Computed values

Q: What does r2SCAN+rVV10 give for orthorhombic Cs2Cd3S4 in #62?
A: The formation energy is -1.07 eV per atom.

Q: What does r²SCAN give for trigonal Ti3Te2O12 in #147?
A: The volume is 12.7 Å³ per atom.

Q: What does r²SCAN give for Co3Rh8Ge4 in P4/mmm?
A: The density is 10.49 g/cm³, the energy above competing phases is 25 meV/atom, the cohesive energy is 5.23 eV/atom and the states at Fermi level is 0.16 per eV per atom.

Q: What does r²SCAN give for Hf3Ge2N2 in P-3m1?
A: The formation energy is -1.13 eV per atom.

Task: estimate the r²SCAN result for a trigonal Fe2Co(10-12) slab in #164.
Answer: work function 4.32 eV

Q: What does HSE give for orthorhombic CaTi2O4 in #63?
A: The net magnetic moment is 0.00 μB per atom.

Task: estimate the r²SCAN result for tetragonal Cr3Ru2HgGe in #129 (remark: the magnetic order is undecided).
Answer: net magnetic moment 0.16 μB per atom

Task: estimate the r²SCAN result for monoclinic La2OCl4 in #11.
Answer: shear modulus 22 GPa and Young's modulus 56 GPa

Q: What does r²SCAN give for trigonal lead metaantimonate in #162?
A: The formation energy is -1.55 eV per atom.

Q: What does r²SCAN give for orthorhombic Tl2HfO3 in #63?
A: The volume is 22.0 Å³ per atom.

Task: estimate the r²SCAN result for cubic YNi7O12 in #204.
Answer: density 6.29 g/cm³, cohesive energy 4.93 eV/atom and states at Fermi level 0.16 per eV per atom

Task: estimate the r²SCAN result for HgTiTeO6 in P312.
Answer: density 6.84 g/cm³, energy above competing phases 3 meV/atom and cohesive energy 4.37 eV/atom